Calculated properties

Task: estimate the PET-OMat-S (machine-learned potential) result for Al2In2SbAs3 in P-4m2, No. 115.
Answer: elastic constant C44 33.22 GPa, Poisson's ratio (Hill) 0.286, empirical Vickers hardness estimate 3.974 GPa, longitudinal acoustic velocity (polycrystalline average) 4.331 km/s, transverse acoustic velocity vT in polycrystalline form 2.370 km/s and Debye temperature derived from elastic moduli 259.4 K